First-principles data

Crystal  Space group  System  Method  Result  measured
SiC  P3m1  uniaxial strain ∥ [1-100]: -2%  PBEsol  mh* (harmonic average over directions) 0.622 m_0; median ħω of optical transitions 7.253 eV; ΔE vs. the undeformed cell 6.145 meV/atom; longitudinal stress in uniaxial tension (+) or compression (−) -9.464 GPa  unstrained SiC (4H, P63mc): hole mass 1 m_e (density-of-states)
VNi3Se4  P-42m  (001)-plane biaxial strain: -1%  PBEsol+DMFT  largest long-lived d-shell local moment in the paramagnetic state 0.248 μ_B; maximum short-time (τ = 0) d-shell moment 1.892 μ_B; quasiparticle mass enhancement 1/Z 1.564  -
MnPd2Au  Fm-3m  -  TM  cell volume per atom 15 Å³/atom  -
Pd5S  C2/m  -  PBEsol  bulk modulus B 180 GPa  -